First-principles data

1. SiH adsorbed on Mo(110) already carrying 10.7 F adatoms per square nanometre, slab area 1.12 × 10⁻¹⁴ cm² per cell: rev-vdW-DF2 (remark: the layer rearranges into a higher form than its reference, and a lower one may exist; the layer has a lower arrangement that the search missed) shortest Si–Mo bond length between adsorbate and surface 2.45 Å, Si-H bond length of the adsorbed species 1.50 Å